compound & space group & method & remark & B_0 [GPa] \\
\hline
W5As4 & I4/m & PET-MAD-S 1.6 (machine-learned potential) & - & 169 \\
Fe2Co2Al7 & C2/m & EAM (force field) & - & 87 \\
TiNi3Si4 & Pmc21 & PET-OMat-S (machine-learned potential) & - & 150 \\
Co4NiAl5 & P4/mmm & MEAM (force field) & - & 161 \\
Fe6Co4PdNi & P4mm & SevenNet-0 (machine-learned potential) & doubtful: it relaxed to a cell whose proportions differ from the given one's by over 8% & 108 \\
Mn2Cr3WB8 & C2 & PET-OMat-S (machine-learned potential) & - & 267 \\
Nb3Te & Pm-3n & r²SCAN & - & 175 \\
CoGaGe & Pnma & MACE-MPA-0 (machine-learned potential) & - & 116 \\